Computed values

compound & symmetry & system & theory & result \\
\hline
AgPCO & P2$_1$/m & - & HSE06+D3 & frequency of the lowest Γ-point optical mode (negative values denote imaginary frequencies) 24.81 cm-1 \\
SrGaH$_5$ & F$\bar{4}$3m & - & PET-OMAD-S+D3(BJ) (machine-learned potential) & frequency of the lowest Γ-point optical mode (negative values denote imaginary frequencies) -302.3 cm-1 \\
Pb$_2$Zn$_2$S$_3$Te & Pm & constrained to the Pb$_2$Cd$_2$S$_3$Te lattice & MACE-MPA-0 (machine-learned potential) & frequency of the lowest Γ-point optical mode (negative values denote imaginary frequencies) 18.59 cm-1 \\
Ga$_2$Al$_3$N$_5$ & R3m & - & DFT (PBEsol) & frequency of the lowest Γ-point optical mode (negative values denote imaginary frequencies) 93.32 cm-1; mean high-frequency relative permittivity 5.062; average lattice thermal conductivity at 300 K 122.6 W/(m·K); phonon thermal conductivity κ$_{ph}$ in the plane normal to c at 300 K 147.5 W/(m·K); lattice thermal conductivity (κ$_{xx}$ + κ$_{yy}$ + κ$_{zz}$)/3 at 300 K with one isotope per element 130.6 W/(m·K); long-wavelength index of refraction (isotropic average) 2.250 \\
Sc$_2$RuPd & P4/mmm & - & r2SCAN meta-GGA & frequency of the lowest Γ-point optical mode (negative values denote imaginary frequencies) 129.8 cm-1 \\
TaPd$_2$ & Cmcm & +1.6% biaxial strain parallel to (001) & r2SCAN meta-GGA & frequency of the lowest Γ-point optical mode (negative values denote imaginary frequencies) 30.26 cm-1 \\
PtCuPS2 & Cmc21 & - & PET-OMat-S (machine-learned potential) & frequency of the lowest Γ-point optical mode (negative values denote imaginary frequencies) 82.77 cm-1 \\
TaS$_2$ & R$\bar{3}$m & - & DFT-LDA & frequency of the lowest Γ-point optical mode (negative values denote imaginary frequencies) 227.8 cm-1 \\